We ran r²SCAN on Li4PdPt4O12 (C2/c, #15) and found that its theoretical Eg^dir is 1.27 eV.
We ran HSEsol on Li4BaCaTe4 (P2/m) and found that its theoretical Eg^dir is 2.85 eV, its density is 4.21 g cm⁻³ and its signed distance to the hull of all other phases (positive above) is 21 meV atom⁻¹.
We ran r²SCAN on AlF3 (I-42d, #122) and found that its formation energy per atom is -3.79 eV per atom. In experiments on AlF3 (R-3c), the formation enthalpy is -1504 kJ/mol (298 K).
When Fe2Co3RhSi2 (P-4m2, #115) is calculated with r2SCAN+rVV10, the total magnetic moment per atom is 1.47 μ_B/atom.